{"formula": "orthorhombic In5As3Se3", "sg": "Pmm2", "xc": "r2SCAN+rVV10", "elastic constant C44 [GPa]": 19.8, "elastic constant C55 [GPa]": 27.1, "elastic constant C66 [GPa]": 6.4}
{"formula": "Y3PdAg2", "sg": "P4/mmm", "xc": "DFT-r2SCAN", "elastic constant C11 [GPa]": 118, "elastic constant C12 [GPa]": 59.2, "elastic constant C13 [GPa]": 61.5, "elastic constant C33 [GPa]": 110, "elastic constant C44 [GPa]": 30.3, "elastic constant C66 [GPa]": 32.2}
{"formula": "Nb4CTe5", "sg": "C2/m", "xc": "DFT-r2SCAN", "elastic constant C46 [GPa]": -3.0}
{"formula": "triclinic C7H14O2Cl2", "sg": "P1", "xc": "r2SCAN+rVV10", "elastic constant C45 [GPa]": -1.6, "elastic constant C46 [GPa]": -2.1, "elastic constant C56 [GPa]": 1.3}
{"formula": "triclinic FeH10C8O12", "sg": "P-1", "xc": "r2SCAN+U+rVV10", "elastic constant C44 [GPa]": 24.9, "elastic constant C55 [GPa]": 21.3, "elastic constant C66 [GPa]": 35.2, "elastic constant C14 [GPa]": 0.9, "elastic constant C15 [GPa]": 7.4, "elastic constant C16 [GPa]": -34.2}
{"formula": "K2Li2HfSe4", "sg": "C2/m", "xc": "DFT-r2SCAN", "elastic constant C44 [GPa]": 13.8, "elastic constant C55 [GPa]": 18.0, "elastic constant C66 [GPa]": 28.2, "elastic constant C15 [GPa]": 2.0, "elastic constant C25 [GPa]": 0.9, "elastic constant C35 [GPa]": 2.5}
{"formula": "monoclinic AgZnAsS3", "sg": "Cc", "xc": "DFT-r2SCAN", "elastic constant C44 [GPa]": 19.2, "elastic constant C55 [GPa]": 18.5, "elastic constant C66 [GPa]": 29.5, "elastic constant C15 [GPa]": 2.6, "elastic constant C25 [GPa]": -7.1, "elastic constant C35 [GPa]": -8.4}
{"formula": "rhombohedral Sr2Hf7O16", "sg": "R-3", "xc": "DFT-r2SCAN", "elastic constant C11 [GPa]": 319, "elastic constant C12 [GPa]": 141, "elastic constant C13 [GPa]": 128, "elastic constant C33 [GPa]": 343, "elastic constant C44 [GPa]": 107, "elastic constant C14 [GPa]": 1.1}
{"formula": "La2Ni2Al", "sg": "Immm", "xc": "DFT-r2SCAN", "elastic constant C44 [GPa]": 18.0, "elastic constant C55 [GPa]": 22.2, "elastic constant C66 [GPa]": 27.9}
{"formula": "triclinic BaCo(SO4)2", "sg": "P-1", "xc": "r2SCAN+U", "elastic constant C11 [GPa]": 81.9, "elastic constant C12 [GPa]": 41.1, "elastic constant C13 [GPa]": 31.4, "elastic constant C22 [GPa]": 120, "elastic constant C23 [GPa]": 52.0, "elastic constant C33 [GPa]": 105}
{"formula": "rhombohedral MnSc3Se6", "sg": "R3", "xc": "DFT-r2SCAN", "elastic constant C11 [GPa]": 90.7, "elastic constant C12 [GPa]": 57.4, "elastic constant C13 [GPa]": 50.8, "elastic constant C33 [GPa]": 104, "elastic constant C44 [GPa]": 15.5, "elastic constant C14 [GPa]": 2.7}
{"formula": "monoclinic Ba2Mg3Ga2", "sg": "C2/m", "xc": "DFT-r2SCAN", "elastic constant C44 [GPa]": 21.3, "elastic constant C55 [GPa]": 11.9, "elastic constant C66 [GPa]": 25.9, "elastic constant C15 [GPa]": -2.4, "elastic constant C25 [GPa]": -1.9, "elastic constant C35 [GPa]": 0.4}